[LDA] Heusler HfNi2Al (Fm-3m), on the lattice of HfNi2Ga: magnetic moment per atom = 0.00 Bohr magnetons per atom
[HSE06@PBE] GaAlAs2 (I-42d), on the lattice of GaAlP2: calculated energy band gap = 1.85 eV
[TPSS] BeF2 (Fm-3m): calculated energy band gap = 6.79 eV
[PBEsol] TaVCN (P-6m2): ρ_0λ within the basal plane = 18.14 10⁻¹⁶ Ω m², ρ_0λ along c = 4.630 10⁻¹⁶ Ω m²
[HSE06@PBE] hexagonal lanthanum oxide, +1% uniaxial strain along [11-20]: calculated energy band gap = 5.67 eV [expt.: unstrained La2O3 (P-3m1): band gap 6.0 eV (approximate)]
[LDA] C49 titanium disilicide (Cmcm): mean density of states in a window of roughly ±0.2 eV centred on E_F = 0.258 states/eV per atom
[PET-MAD-S 1.6 (machine-learned potential)] AuPd2InSn2 (P-3m1): G_VRH = 9.24 GPa, aggregate Young's modulus Y (VRH) = 26.71 GPa, elastic tensor component C11 = 120.3 GPa, elastic tensor component C12 = 78.34 GPa, elastic tensor component C13 = 62.60 GPa, elastic tensor component C33 = 90.99 GPa
[LAK] TiRuNiSi2 (I-4m2): mean density of states in a window of roughly ±0.2 eV centred on E_F = 0.516 states/eV per atom
[PET-MAD-S 1.6 (machine-learned potential)] GaIn2P3 (P3m1): formation energy from the elements = -0.39 eV/atom
[PBEsol] Cs4HF3 (Pm-3m): cell volume per atom = 27.0 Å³ per atom
[PBEsol] ScCuSn (F-43m): mean density of states in a window of roughly ±0.2 eV centred on E_F = 0.172 states/eV per atom, average Fermi velocity = 3.930 10⁵ m/s, G_VRH = 58.13 GPa, aggregate Young's modulus Y (VRH) = 144.8 GPa, elastic tensor component C11 = 169.8 GPa, elastic tensor component C12 = 57.49 GPa
[PET-OMat-S (machine-learned potential)] InB3P4 (P-4m2): formation energy from the elements = -0.13 eV/atom